Calculated properties

We ran r2SCAN meta-GGA on Mo4 Nb5 Rh1 (P4/mmm) and found that its Nb 4d orbital occupancy per atom is 4.1, its Nb 4d-band center vs. EF (occupied states) is -2.41 eV, its Mo 4d orbital occupancy per atom is 5.3, its Mo 4d-band center vs. EF (occupied states) is -2.15 eV, its Rh 4d orbital occupancy per atom is 8.2 and its Rh 4d-band center vs. EF (occupied states) is -3.36 eV.
We ran r2SCAN+rVV10 on C5H7N3O2S (P21/c) and found that its N 2p orbital occupancy per atom is 3.3, its VBM-referenced center of mass of the occupied N 2p partial DOS is -6.11 eV, its S 3p orbital occupancy per atom is 4.4 and its VBM-referenced center of mass of the occupied S 3p partial DOS is -1.48 eV.